## bare NiAl(110), C atom (bonded to 3 H and N; one of 8 alike) of intact adsorbed Sn(NMe2)4, coverage 1.08 per nm²
PBEsol ΔSCF on r²SCAN+rVV10 geometries results
remark: not checked against measurements; partly dissociated, with a bond stretched by over 18%
C 1s binding energy shift with respect to C bound to 3 H and one N in gas-phase TDMASn after adding the work function of the adsorbate-free surface: -0.99 eV